chalcopyrite silver indium telluride(110) surface, slab: large; the study of adsorption in HSE06+D4 (starting from r²SCAN's structures) (remark: at this coverage); hydrogen adsorption energy E_ads at the HSE06-D4 level: 1.00 eV
Cu2C3Se3(111) surface in P-1; the study of adsorption in HSE06+D4 (starting from r²SCAN's structures); hydrogen adsorption energy E_ads at the HSE06-D4 level: 0.407 eV
ZnInAsTe in R3m, (11-20) surface; the study of adsorption in HSE06+D4 (starting from r²SCAN's structures); hydrogen adsorption energy E_ads at the HSE06-D4 level: 0.47 eV
ordered Hg0.5Cd0.5Te0.5Se0.5(11-20) surface in R3m; the study of adsorption in HSE06+D4 (starting from r²SCAN+rVV10's structures) (remark: at this coverage); hydrogen adsorption energy E_ads at the HSE06-D4 level: 1.21 eV
TiIr3Al2(11-20) surface in P-3m1; the study of adsorption in HSE06+D4 (starting from r²SCAN's structures); hydrogen adsorption energy E_ads at the HSE06-D4 level: -1.04 eV; sulfur adsorption energy E_ads at the HSE06-D4 level: -2.671 eV; HSE06+D4 adsorption energy difference (H minus S): 1.63 eV
Tl3BiTe(001) surface in P4/nmm, slab: large; the study of adsorption in HSE06+D4 (starting from r²SCAN's structures); hydrogen adsorption energy E_ads at the HSE06-D4 level: 0.27 eV
CaPd3Bi2(20-1) surface in C2/m; the study of adsorption in HSE06+D4 (starting from r²SCAN's structures); hydrogen adsorption energy E_ads at the HSE06-D4 level: -0.02 eV; sulfur adsorption energy E_ads at the HSE06-D4 level: -1.59 eV; HSE06+D4 adsorption energy difference (H minus S): 1.57 eV
NbCuGe(111) surface in P4/nmm; the study of adsorption in HSE06+D4 (starting from r²SCAN's structures); hydrogen adsorption energy E_ads at the HSE06-D4 level: -0.77 eV; HSE06-D4 adsorption energy of CO: -1.59 eV; E_ads(H) − E_ads(CO) (HSE06+D4): 0.81 eV
DyMo6Se8 in R-3, (11-20) surface; the study of adsorption in HSE06+D4 (starting from r²SCAN's structures); hydrogen adsorption energy E_ads at the HSE06-D4 level: -0.05 eV
C40 TaSi2 in P6422, (11-21) surface; the study of adsorption in HSE06+D4 (starting from r²SCAN's structures); hydrogen adsorption energy E_ads at the HSE06-D4 level: -0.36 eV
Ga2SnTe in I-42d, (110) surface; the study of adsorption in HSE06+D4 (starting from r²SCAN's structures) (remark: at this coverage); hydrogen adsorption energy E_ads at the HSE06-D4 level: 0.12 eV
Hf3Zr6O(061) surface in Cmc2_1; the study of adsorption in HSE06+D4 (starting from r²SCAN's structures) (remark: on one of two sides that nearly tie); hydrogen adsorption energy E_ads at the HSE06-D4 level: -1.45 eV